Computed values

an O dangling bond (backed by two Hf) with Cl in place of the O near the interface of amorphous HfO2 on monolayer WS2, 1.4 Å into the amorphous HfO2 from interface 2
functional: HISS
remark: one site in one model; not checked against measurements
passivation reaction energy (negative if exothermic) exchanging atoms with Cl2 molecules and O2 molecules (Fermi level at mid-gap of monolayer WS2): -0.06 eV

O dangling bond (backed by one Si) with Cl in place of the O near the interface of SiO2 on Si(001) (model 3), distance from interface 1 into the amorphous SiO2: 5.4 Å
functional: hybrid DFT (HSE06)
remark: one site in one model; not checked against measurements
passivation reaction energy (negative if exothermic) exchanging atoms with Cl2 molecules and O2 molecules (Fermi level at mid-gap of Si): -0.51 eV